| Formula | Space group | Functional | Result | experimental value |
|---|---|---|---|---|
| YAuBi2 | I4/mmm | r2SCAN+rVV10 | interband ε2 at 3 eV 13; interband ε2 at 5 eV 6.4 | - |
| PbZnBP2O9 | P-1 | r2SCAN meta-GGA | electron mass 7° off the a-axis 11 m_0; conduction-band effective mass at 4° from the normal to the (001) plane 33 m_0; effective mass of electrons at an angle of 7° to the crystallographic b axis 44 m_0 | - |
| RbNiPu2Se4 | Cmcm | r2SCAN+rVV10 | zz component of the Rb electric-field-gradient tensor in its principal axis system -1.56 ×10²¹ V/m²; EFG asymmetry (Rb) 0.32; unsigned quadrupole coupling constant (QCC) of Rb 5.05 MHz; Rb NQR frequency ν_NQR (highest line) 2.57 MHz; zz component of the Ni electric-field-gradient tensor in its principal axis system -2.74 ×10²¹ V/m²; EFG asymmetry (Ni) 0.46 | - |
| Nb2W2Mo3 | C2/m | r2SCAN meta-GGA | unscreened Drude ħω_p 6.91 eV; unscreened plasma energy (minimum over polarisation directions) 6.59 eV; energy of the lowest plasmon mode 10.94 eV; localised surface plasmon Q factor (−ε1/ε2) for 633 nm light 0.10; total solar absorptance of an opaque surface 34 %; daylight transmittance of a 10 nm film 17 % | - |
| CsCoBr3 | C2/m | r2SCAN+U+rVV10 shifted to the HSE06 gap | E_onset (direct absorption, α = 1/μm) 4.08 eV; theoretical absorption onset energy minus bandgap 0.19 eV; E_onset (direct absorption, α = 10/μm) 4.34 eV; α_direct at λ = 589 nm 0.00 per μm; η_max of an ideal 0.5 μm thick solar cell (direct transitions only) 0.0 % | - |
| Y8CuSe7 | Fm-3m | r2SCAN meta-GGA | unscreened Drude ħω_p 3.48 eV; energy of the lowest plasmon mode 15.10 eV; localised surface plasmon Q factor (−ε1/ε2) for 633 nm light 0.60; total solar absorptance of an opaque surface 50 %; daylight transmittance of a 10 nm film 66 %; interband ε2 averaged over 800–2500 nm 23 | - |
| BaAuZn2Ge | I4mm | r2SCAN meta-GGA | Zn–Ge nearest-neighbor distance 2.61 Å; Au–Zn nearest-neighbor distance 2.66 Å; Ba–Ge nearest-neighbor distance 3.42 Å | - |
| K2Fe(AsO4)2 | P-3 | r2SCAN+U | effective mass of electrons 46.00 m_0 | - |
| BaMnO2I | Cmcm | r2SCAN meta-GGA | mean Mn spin magnetic moment including the spin polarization it induces 3.95 Bohr magnetons | - |
| W2MoCoB3 | Cmcm | r2SCAN meta-GGA | shear elastic modulus 218 GPa; E-modulus 542 GPa; Poisson coefficient 0.24; crystallographic density Dx 12.9 g cm⁻³; hydrostatic bulk modulus 350 GPa; universal anisotropy index A^U 0.11 | - |
| NaFeCoAs2 | I-4m2 | r2SCAN meta-GGA | formation energy from the elements -0.29 eV atom⁻¹ | - |
| GdC6N9 | Cmcm | r2SCAN meta-GGA | avg. Bader vol. (Gd) 14.6 Å³; avg. Bader vol. (C) 7.2 Å³; avg. Bader vol. (N) 18.0 Å³ | - |
| V4Mo2Cr3 | P-3m1 | r2SCAN meta-GGA | shear elastic modulus 81.1 GPa; E-modulus 204 GPa; Poisson coefficient 0.26; crystallographic density Dx 7.56 g cm⁻³; hydrostatic bulk modulus 140 GPa; universal anisotropy index A^U 0.69 | - |
| MnPt3 | Cmmm | r2SCAN meta-GGA | net spin moment 0.00 Bohr magnetons per atom | MnPt3 (Cu3Au type, Pm-3m): saturation moment per atom = 1.03 μB (77 K) |
| Th2Ni17 | P63/mmc | r2SCAN meta-GGA | Th 6d PDOS at EF (states/eV/Th atom) 0.31; Th 5f PDOS at EF (states/eV/Th atom) 0.11; Ni 3d PDOS at EF (states/eV/Ni atom) 1.08 | - |
| MgAgZn2 | Pmmn | r2SCAN meta-GGA | mean Bader charge on magnesium atoms 1.58 e; mean Bader charge on silver atoms -0.90 e; mean Bader charge on zinc atoms -0.34 e | - |
| Sr2Zn3Al4Si | P-4m2 | r2SCAN meta-GGA | mean Bader charge on strontium atoms 1.33 e; mean Bader charge on zinc atoms -1.25 e; mean Bader charge on aluminum atoms 0.71 e; mean Bader charge on silicon atoms -1.78 e | - |
| Nd3InS6 | Pnnm | r2SCAN shifted to the HSE06 gap | refractive index extrapolated to infinite wavelength 2.66; high-frequency dielectric constant 7.07; refractive index n (λ = 589 nm) 2.90; long-wavelength Δn 0.060; birefringence at 589 nm 0.126; E_onset (direct absorption, α = 1/μm) 2.30 eV | - |
| Y2PdGeSi | C2/m | r2SCAN meta-GGA | C44 66.8 GPa; C55 62.6 GPa; C66 70.0 GPa; C15 -1.7 GPa; C25 4.4 GPa; C35 7.1 GPa | - |
| Sr2GaSi2 | C2/m | r2SCAN meta-GGA | ε1 at 633 nm 8.3; ε2 at 633 nm 11 | - |
| Y6Pd5Cu | Cmmm | r2SCAN meta-GGA | optical reflectivity R at 450 nm 33 %; optical reflectivity R at 550 nm 47 %; optical reflectivity R at 633 nm 58 %; optical reflectivity R at 650 nm 58 % | - |
| BaRu2Si2 | Fddd | r2SCAN meta-GGA | L* (CIELAB colour) 74; a* (CIELAB colour) -6; b* value -1; C* value in CIELAB color space 6 | - |
| Ra6TeS5 | C2/m | r2SCAN+rVV10 | Ra–S nearest-neighbor distance 3.21 Å; Ra–Te nearest-neighbor distance 3.48 Å | - |
| ScNiRh4Ga2 | P4/mmm | r2SCAN meta-GGA | logarithmic derivative of the magnetic moment with respect to volume 0.86; hydrostatic bulk modulus 199 GPa | - |
| BaHg3Sb | I4mm | r2SCAN+rVV10 | volume-normalised absorption cross-section of a small spherical particle in water over 400–700 nm 15 μm²/μm³; volume-normalised absorption cross-section of a small spherical particle in water over 700–1350 nm 5.4 μm²/μm³ | - |
| tr3-calcium disilicide | - | r2SCAN meta-GGA | bulk resistivity times mean free path along the axis where the product is largest 55.3 ×10⁻¹⁶ Ω m² | - |
| Ba2CdAmO6 | Fm-3m | r2SCAN meta-GGA | zz component of the O electric-field-gradient tensor in its principal axis system 6.69 ×10²¹ V/m²; EFG asymmetry (O) 0.00; unsigned quadrupole coupling constant (QCC) of O 4.14 MHz; O NQR frequency ν_NQR (highest line) 1.24 MHz | - |
| C30H28N2O4S4 | P-1 | r2SCAN+rVV10 | formation energy from the elements -0.13 eV atom⁻¹ | - |
| Ba2Sr2Pd3 | C2/m | r2SCAN meta-GGA | theoretical band gap Eg 0.00 eV | - |
| Rh3Ga | Imm2 | r2SCAN meta-GGA | L* (CIELAB colour) 85; a* (CIELAB colour) -1; b* value 1; C* value in CIELAB color space 2 | - |
| Ta4NbRu5 | P4/mmm | r2SCAN meta-GGA | interband ε2 averaged over 800–2500 nm 37 | - |
| Ba2SnSb2 | Cmc21 | r2SCAN+rVV10 | C44 13.7 GPa; C55 17.4 GPa; C66 16.6 GPa | - |